Simulation summary

Calculations on nitrogen at the oxygen position (site 2 of 3) in theta-aluminum(III) oxide (8.33% N substitution) with HSE06@PBE (remark: doubtful) yield a calculated maximum gap around the Fermi energy of 3.450 eV. When undoped Al2O3 (θ, C2/m) is measured, the band gap is 7.4 eV.